Calculated properties

PuF₄ (space group Fmmm, orthorhombic) / r2SCAN+rVV10 / spacing between the uppermost valence band and the next one of like spin 0.25 eV
C8H16MnN6O8 (space group P21/c) / r2SCAN+rVV10 / spacing between the uppermost valence band and the next one of like spin 0.00 eV / energy distance to the opposite-spin VBM 0.88 eV
CmSI (space group R-3m) / r2SCAN+rVV10 / spacing between the uppermost valence band and the next one of like spin 0.30 eV
Li₂USn₃Se₆ (space group C2/m, monoclinic) / r2SCAN+rVV10 / spacing between the uppermost valence band and the next one of like spin 0.44 eV
Na₃MgRu₂O₆ (space group P1̄, triclinic) / DFT-r2SCAN / spacing between the uppermost valence band and the next one of like spin 0.11 eV
BaGd2NiO5 (space group Immm) / r2SCAN+U / spacing between the uppermost valence band and the next one of like spin 0.30 eV
FeTh2Se5 (space group C2/c) / DFT-r2SCAN / spacing between the uppermost valence band and the next one of like spin 0.06 eV
Ag₂MgFeF₇ weberite / r2SCAN+U / spacing between the uppermost valence band and the next one of like spin 0.00 eV